Simulation summary

Zr2VMnGe2 (space group P-4m2), (001) face, thickness t = 21.2 Å; LDA (remark: doubtful: it includes the strain energy of another functional's geometry); surface energy γ 2.04 J/m2
LiN3 (space group R-3m), (11-20) surface, 6.5 Å film; TM (remark: doubtful: it includes the strain energy of another functional's geometry); surface energy γ 0.27 J/m2
HfTiNiSi2 (space group I-4m2), (100) face, thickness t = 7.6 Å; r²SCAN+rVV10; surface energy γ 1.97 J/m2
Mg4In3 (space group P6_3/m), (0001) face, thickness t = 13.2 Å; HISS (remark: doubtful: it includes the strain energy of another functional's geometry); surface energy γ 0.42 J/m2
Ti5Ge (space group Cmmm), (100) face, thickness t = 7.8 Å; r2SCAN; surface energy γ 1.81 J/m2
Gd2S3-type Y2O3, (001) face, thickness t = 12.8 Å; HSE06; surface energy γ 1.88 J/m2 [experiment: Y2O3 (cubic, Ia-3): mean surface energy = 1.66 J/m² (surface enthalpy)]
Rh2In5 (space group C2/m), (110) face, thickness t = 11.1 Å; HSE06 (remark: doubtful: it includes the strain energy of another functional's geometry); surface energy γ 1.09 J/m2
YWN3 (space group Cmcm), (001) surface, 12.0 Å film; HSE06; surface energy γ 1.13 J/m2
BaIn4Bi2 (space group P4_2/mnm), (001) face, thickness t = 8.0 Å; LDA (remark: doubtful: it includes the strain energy of another functional's geometry); surface energy γ 0.43 J/m2
CaRhSn2 (space group Cmcm), (001) face, thickness t = 11.2 Å; LDA (remark: doubtful: it includes the strain energy of another functional's geometry); surface energy γ 1.21 J/m2
Ca3Pd2Ag (space group P4/mmm), (110) face, thickness t = 5.0 Å; BEEF-vdW (remark: doubtful: it includes the strain energy of another functional's geometry); surface energy γ 0.64 J/m2
CuGaOS (space group P2_1/c), (110) face, thickness t = 8.9 Å; HSE06; surface energy γ 0.34 J/m2